Computed values

transition state of the gas-phase reaction Ru(C2H5)Cp(CO) + SiH3NHSiH3 → RuH(N(SiH3)2)(C2H5)Cp(CO), singlet path; second reactant: a molecular model of an imide bridge; surface modeled: silicon nitride by ωB97X-D3(BJ) => r(H–N) for the bond being broken 1.55 Å, MBO(H–N) for the breaking bond 0.18, r(Ru–H) for the bond being formed 1.58 Å, Mayer bond order (MBO) of the Ru–H bond being formed 0.66, r(Ru–N) for the bond being formed 2.16 Å, Mayer bond order (MBO) of the Ru–N bond being formed 0.45
the gas-phase reaction HN(CH3)2 + cyclo[OSiH2OSiH2OSiH2OSiH2] → CH3N(CH3)SiH2OSiH2OSiH2OSiH2OH, second reactant: a molecular model of a siloxane ring of four Si; surface modeled: silica by ωB97X-D3(BJ) => H–N interatomic distance for the bond that reacts in the first reactant 1.01 Å, Mayer bond order (MBO) of the reactive H–N bond in the first reactant 0.98, second reactant's reacting Si–O bond length 1.63 Å, second-reactant Mayer bond order for the Si–O bond that undergoes reaction 1.12, Si Hirshfeld charge (reaction site, second reactant) 0.5 e
the reactant complex of the gas-phase addition MoO2I2 + NH3 → MoO(NH2)(OH)I2, singlet by ωB97X-D3(BJ) => scissile H–N bond distance 1.02 Å, Mayer bond index of the H-N bond that the reaction cleaves 0.96, Mo–N separation for the bond created by the reaction 2.39 Å, Mo–N Mayer BO (bond made in the reaction) 0.36, H–O separation for the bond created by the reaction 3.06 Å, H–O Mayer BO (bond made in the reaction) 0.00
NH3 + SiH(NH2)3 → H2 + Si(NH2)4 transition state (gas phase), singlet path; second reactant: a molecular model of a hydride on nitride; surface modeled: silicon nitride by ωB97X-D3(BJ) => r(H–N) for the bond being broken 1.20 Å, MBO(H–N) for the breaking bond 0.50, r(Si–H) for the bond being broken 1.96 Å, MBO(Si–H) for the breaking bond 0.46, forming H–H bond length 1.17 Å, Mayer bond order of the forming H-H bond 0.44